Calculated properties

Within PET-OMat-S (machine-learned potential), Pt6Si2Ge (P-6) is found to have a lowest optical-branch frequency at the BZ center (negative for an imaginary mode) of -29.27 cm^-1.
Bi₂AlGa (P4̄m2) was studied in WC, where its volume equals 31.8 Å^3/atom.